First-principles data

Compound & Symmetry & Theory & Total magnetic moment per atom [μ_B/atom] \\
\hline
Li$_{2}$Nb$_{4}$O$_{11}$ (lithium niobium oxide) & R-3c, #167 & HSE06 & 0.00 \\
Ti$_{3}$SiB$_{4}$ & P-6m2, #187 & r²SCAN & 0.00 \\
NaMn$_{2}$Ge$_{2}$ (sodium manganese germanide) & I4/mmm, #139 & revTPSS & 0.00 \\
Zr$_{3}$AsS$_{5}$ & C2/m, #12 & r²SCAN+rVV10 & 0.00 \\
Th$_{4}$N$_{4}$S$_{3}$ & Amm2, #38 & r²SCAN & 0.00 \\
Cu$_{4}$Te$_{3}$ (copper telluride) & R-3m, #166 & rev-vdW-DF2 & 0.00 \\
InGaP$_{2}$ (indium gallium phosphide) & R3m, #160 & HSE06 & 0.00 \\
RbMoSbO$_{6}$ & P4$_{1}$, #76 & r²SCAN & 0.00 \\